First-principles data

According to DFT (PBEsol), the TiNbO4 (100) surface [No. 119] (film thickness 5.9 Å) has a surface energy of 0.8 J/m2.
According to rev-vdW-DF2, Fe2PBr [No. 99] has a density of states within about 0.2 eV of the Fermi level of 0.683 states/eV per atom, a mean Fermi velocity of 2.468 10⁵ m/s, a spin polarisation near the Fermi level of -23.72 % and a largest spin moment on one atom of 2.119 μB.